HSE06 on r²SCAN+rVV10 geometries run on Mg/Mo co-substituted Pca2₁ ZrO2 (Mg on 6.25% of cation sites, Mo on 6.25% of cation sites), relaxed lattice parameters and positions (zero stress), one Zr28Mg2Mo2O64 SQS, no configurational averaging (remark: not checked against measurements) finished: theoretical band gap (counting any defect levels) = 3.2 eV
PBEsol on HSE06 geometries run on beta-gallia, defect pair of a Ga-site vacancy and Hf at the Ga position, charge 0, spin 1, on the Ga site with 4 O at a mean 1.84 Å and the Ga site with 4 O at a mean 1.84 Å, about C2h symmetry, nucleus: Ga with 6 O at 1.92 to 2.08 Å, 1.98 Å from the atom with the most spin, mean of 4 alike finished: quadrupole coupling eQVzz/h of ⁶⁹Ga = 11.4 MHz, net spin on the atom (in its Voronoi cell) = -0.006 electrons
DD-PBE0 on HSE06 geometries run on ZB gallium monoarsenide, defect pair of an As-site vacancy and C at the As position, charge +1, spin 1/2, about Cs symmetry, nucleus: Ga with 3 As at 2.44 to 2.45 Å, with the most spin (remark: this charge is never the stable one) finished: net spin on the atom (in its Voronoi cell) = 0.340 electrons
DFT (r2SCAN) run on gallium zinc oxide (amorphous, 1 Ga per 1 Zn), Ga atom (bonded to 4 O; 3.65 Å from the defect) at interstitial H (charge +1; as a hydroxyl; nearest metals Zn at 2.3 Å, Zn at 2.4 Å, Zn at 2.4 Å, Zn at 2.6 Å and Ga at 3.6 Å) (remark: such values missed their lab check; a learned potential made the glass) finished: quadrupole coupling C_Q of ⁷¹Ga = 16.8 MHz, field-gradient asymmetry η = 0.50
hybrid DFT (HSE06) run on wurtzite gallium mononitride, defect pair of Zn at the Ga position and Cd at the Ga position, charge 0, spin 1, about C1 symmetry, nucleus: N with 2 Ga at 1.91 to 1.93 Å, 1 Zn at 2.02 Å and 1 Cd at 2.17 Å, with the most spin finished: isotropic ¹⁴N hyperfine coupling a = 10.1 MHz, axial ¹⁴N hyperfine coupling b (A∥ = a + 2b) = 12.7 MHz, quadrupole coupling eQVzz/h of ¹⁴N = 3.85 MHz, field-gradient asymmetry η = 0.29, net spin on the atom (in its Voronoi cell) = 0.577 electrons, net s spin on the atom (in its PAW sphere) = 0.015 electrons
r²SCAN+rVV10 run on bare anatase TiO2(101), N atom (bonded to N, and to Ti of the surface) of intact adsorbed N2O, coverage 0.86 per nm² finished: bond length N-N = 1.13 Å, bond length N-Ti (to the surface) = 2.50 Å, height above the adsorbate-free surface's top heavy atom = 1.4 Å
hybrid DFT (HSE06) run on germanium dangling bond with two Ge neighbors and one O neighbor, near the interface between Ge(001) and Al2O3, 0.3 Å into the Ge from interface 2, the lower (001) face of Ge against Al2O3, total charge 0, reaction: Ge-H + H′2 → Ge-H′ + HH′ (remark: one path at one site in one model; not checked against measurements) finished: reaction energy (final less initial state) = 0.00 eV
rev-vdW-DF2 run on adsorbed N atom on the Cu(111) surface, most favorable site of the most weakly adsorbed atom at a surface coverage of 9.9 N atoms per nm² (5 per supercell), the rest left on the surface (remark: the layer reconstructs the surface, and other reconstructions may be lower; metastable, as a structure with two adatoms bonded lies lower) finished: vibrational frequency of N in the fixed host (lowest of three modes) = 435 cm⁻¹, vibrational frequency of N in the fixed host (middle of three modes) = 461 cm⁻¹, vibrational frequency of N in the fixed host (highest of three modes) = 528 cm⁻¹
DFT (r2SCAN) run on zincblende indium monophosphide, defect pair of a H interstitial and B at the In position, charge -1, C3v symmetry, local vibrational mode: the 3rd highest of 7 found about its light atoms, 2-fold degenerate (remark: the defect has a further local mode, which wasn't calculated) finished: share of the mode's kinetic energy (on the defect's B) = 0.81, share of the mode's kinetic energy (on a P 2.07 Å from the defect's B, the highest in share of 3 such) = 0.06, share of the mode's kinetic energy (on a P 2.07 Å from the defect's B, the 2nd highest in share of 3 such) = 0.06, share of the mode's kinetic energy (on a P 2.07 Å from the defect's B, the 3rd highest in share of 3 such) = 0.06
HSE06 on r²SCAN geometries run on amorphous In-Ga oxide (In:Ga = 1:2), O atom (bonded to 1 In and 2 Ga at 1.83 to 2.06 Å), defect-free, quenched sample 8 (remark: such values missed their lab check; a learned potential made the glass) finished: quadrupole coupling C_Q of ¹⁷O = 5.47 MHz
optB88-vdW on rev-vdW-DF2 geometries run on clean platinum (111) surface, ordered monolayer of the carboxylic acid C3H6O2 (R-COOH → RCOO* + ½ H2, R = ethyl), 5 molecules per square nanometre, with 1 in the computational cell (remark: this kind of calculation missed its lab check; such changes were mostly too negative; noisy by about 0.05 eV) finished: change in work function on coating = -2.14 eV
PBEsol on HSE06 geometries run on quartz (silicon(IV) oxide) [#154], defect pair of Zr at the Si position and Ga at the Si position, charge 0, spin 1/2, about C1 symmetry, nucleus: Zr with 4 O at 1.90 to 2.05 Å, part of the defect, 2.05 Å from the atom with the most spin (remark: HSE06, which gave the structure, may spread the hole too far; the isotropic part lacks core polarization) finished: axial ⁹¹Zr hyperfine coupling b (A∥ = a + 2b) = -6.07 MHz
r²SCAN molecular dynamics run on fluorinated α-Al2O3(0001), with 15.3 bridging F per nm², recoil ejection of Al from the surface, kick along the outward normal to the Al atom, which has 6 Al-O bonds to the surface and lies 2.89 Å below the highest atom, 1.37 nm² cell at 0 K (remark: not checked against measurements; it probably has to squeeze past another atom; from the kinematics of one elastic head-on hit from behind, so not a sputtering threshold) finished: minimum He ion energy to give the threshold recoil = 36.7 eV, minimum Ne ion energy to give the threshold recoil = 16.9 eV, minimum Ar ion energy to give the threshold recoil = 17.2 eV, minimum Kr ion energy to give the threshold recoil = 22.4 eV, minimum Xe ion energy to give the threshold recoil = 29.2 eV, minimum electron energy to give the threshold recoil = 174 keV
LC-ωPBE-D3(BJ)/SMD//B3LYP-D4 with no outer waters run on anation of aqueous [Mn(H2O)6]²⁺ by Br⁻ yielding [MnBr(H2O)5]⁺ + H2O (remark: the same calculation in ωB97M-V/SMD missed its lab check; the method's mean absolute error on like measurements is 10.4 log units) finished: log10 of the binding constant at 25 °C = 7.1
DFT-PBEsol run on AlN(10-10), with one OH on each top Al and one H on each top N, band of the symmetric C-H stretch of CH3 bonded to N (5 modes per cell) at the reacting site after the step O-H* + Hf(NMe2)4 → O-Hf(NMe2)3* + HNMe2, 0.9 nm² cell (remark: the product may have lower forms) finished: mean length of the stretching bonds = 1.115 Å
rev-vdW-DF2 run on Co(CO)3 adsorbed on Si-terminated CoSi2(111) precovered with 5.4 N per nm², 1.12 nm² surface supercell (remark: this method missed its lab check on clean surfaces; the surface itself rearranges; the layer has a lower arrangement that the search missed; may include a further rebuilding of the surface; the layer is metastable) finished: formation energy (against Co(s), CH4(g), H2O(g) and H2(g)) = 3.81 eV